Q: What does rev-vdW-DF2 give for the band of the bend of OH bonded to Hf and Si (one mode per cell) at the reacting site after the step O-HfCl3* + H2O → O-HfCl2(OH)* + HCl (earlier: HfCl4 binds at O-H and loses Cl as HCl) on (101) surface of α-cristobalite SiO₂ with 4.9 Q³ silanols/nm² (1.6 nm² cell) (remark: such values missed their lab check in r2SCAN+rVV10; the product may have lower forms)?
A: The vibrational frequency in the harmonic approximation is 1020 1/cm.

Q: What does r2SCAN+rVV10 give for the reaction [C4H10N]* + Hf(NMe2)4 → NMe2* + [C4H10N]Hf(NMe2)3 (Hf(NMe2)4 = tetrakis(dimethylamido)hafnium) at a full inhibitor layer of butylamine (bound by BuNH2 + OH* → C4H10N* + H2O; 4.2 per nm²), less one molecule per cell, on amorphous HfO2 with 6.7 OH per nm² (1.19 nm² cell) (remark: not checked against measurements; from a constrained structure, not a true saddle; one patch of a glass that a learned potential made; the constraint may raise the top; the products lie above the transition state)?
A: The apparent activation energy relative to the separated reactants is -0.09 eV.

Task: estimate the r2SCAN meta-GGA result for an In atom (bonded to 5 O; 3.89 Å from the defect) at interstitial H (charge -1; as H on metal; nearest metals Ga at 1.6 Å, Ga at 2.1 Å, Ga at 3.1 Å, In at 3.2 Å and In at 3.2 Å) in amorphous InGaZnO_x (In/Ga/Zn molar ratio 3/1/1) (remark: not checked against measurements; a learned potential made the glass; usually not the lowest form at this charge; without the cell's charged background, about 0.2 eV higher per unit of positive charge; with the core hole its sign may differ).
Answer: initial-state In 1s core-level binding energy shift relative to the In average in the defect-free film -0.02 eV and initial-state In 1s core-level shift (CLS) from the same atom's binding energy in the pristine structure -0.19 eV

Task: estimate the scalar-relativistic MP2 result for a neutral F atom interacting with a neutral Kr atom in vacuum (lowest electronic state found, classical scattering by the repulsive part of the potential, by centre-of-mass energy) (remark: not checked against measurements).
Answer: transport cross-section σtr at E = 100 eV 2.70 Å², transport cross-section σtr at E = 300 eV 1.64 Å², transport cross-section σtr at E = 1000 eV 0.794 Å² and transport cross-section σtr at E = 3000 eV 0.355 Å²

Q: What does r2SCAN+rVV10 on rescaled rev-vdW-DF2 geometries give for Cl/Mo(110) (1.8 Cl atoms/nm², most stable site) (remark: the same calculation in rev-vdW-DF2 missed its lab check on pure metals)?
A: The adsorption energy (Cl taken from gaseous HCl minus ½ H2, negative if exothermic) is -2.25 eV.

Q: What does transition-state theory on HSE06-D3(BJ)//r2SCAN+rVV10 give for the reaction O-H* + MoO2Cl2 → O-MoO2Cl* + HCl at a full inhibitor layer of hexafluoroacetylacetone (enol) (bound by Hhfac + OH* → C5HO2F6* + H2O; 2.7 per nm²), less one molecule per cell, on amorphous Al₂O₃ film surface with an areal OH density of 7.2/nm² (1.11 nm² cell, gas at 10 Pa) (remark: not checked against measurements; one patch of a glass that a learned potential made; the slab has a lower form; with estimated vibrations)?
A: The kB T² d ln k/dT for the reaction from the adsorbed state at 400 °C is 0.66 eV, the log10 of the first-order rate constant for reaction of the adsorbed species, in s⁻¹, at 400 °C is 8.3, the log10 kr (reverse reaction, kr in s⁻¹) at 400 °C is 11.1 and the log10 of the reaction probability at 400 °C is -7.0.

Task: estimate the transition-state theory on r2SCAN+rVV10 result for the reaction Ti(NMe2)4 → Ti(NMe2)3* + NMe2* (with further changes of bonds; Ti(NMe2)4 = tetrakis(dimethylamido)titanium) on Cu₂O(100) with a bridging OH density of 5.6 nm⁻², as a model of the native oxide on Cu (1.43 nm² cell, gas at 10 Pa) (remark: this method missed its lab check on sticking probabilities; other bonds change too; the product can fall back, so it assumes a further step that takes 1 s; with estimated vibrations).
Answer: log10 of net reaction events per site per second at 150 °C, disregarding competing reactions 2.1, log10 of net reaction events per site per second at 250 °C, disregarding competing reactions 0.8, log10 of net reaction events per site per second at 350 °C, disregarding competing reactions -0.9 and log10 of net reaction events per site per second at 450 °C, disregarding competing reactions -3.1

Task: estimate the ωB97M-V//ωB97X-D3(BJ) result for the gas-phase ion-pair formation e⁻ + MoO → Mo⁺ + O⁻ + e⁻ (remark: not checked against measurements; unsure, as CCSD(T) disagrees).
Answer: reaction threshold energy from thermochemistry at 0 K 10.61 eV

Task: estimate the PBEsol on r2SCAN geometries result for Cu-site Cl at the energy barrier top for 1/2[1-10] shear on (110) in Cu [Fm-3m] (remark: not checked against measurements).
Answer: segregation energy at the site closest to the fault plane (negative = bound) -0.699 eV

Q: What does detailed balance with unit sticking on r2SCAN+rVV10//rev-vdW-DF2 give for Al(EtCp) adsorbed on Al/Ni-terminated NiAl(110) (remark: the same calculation in rev-vdW-DF2 missed its lab check on binding energies)?
A: The base-10 logarithm of the desorption rate constant in s⁻¹ at 200 °C is -14.0, the base-10 logarithm of the desorption rate constant in s⁻¹ at 300 °C is -8.4 and the base-10 logarithm of the desorption rate constant in s⁻¹ at 400 °C is -4.6.

Q: What does LAK on r2SCAN geometries give for an O atom (bonded to 1 In and 3 Zn at 1.96 to 2.30 Å) in a-InZnO (In:Zn = 1:3) (defect-free, quenched sample 3) (remark: such values missed their lab check; a learned potential made the glass)?
A: The ¹⁷O quadrupolar coupling constant C_Q is 1.53 MHz.

Task: estimate the r2SCAN+rVV10 result for a Mg atom (bonded to 2 C, and to 4 Ru of the surface) of intact adsorbed MgCp2 on bare Ru(0001) (coverage 0.99 per nm²) (remark: partly dissociated, with a bond stretched by over 18%).
Answer: internuclear distance of the magnesium-carbon bond 2.27 angstrom, d_min(Mg_ads–Ru_surf) 2.59 angstrom, longest Mg–Ru(surf) bond length 3.12 angstrom and vertical distance above the highest heavy atom of the adsorbate-free surface 2.1 angstrom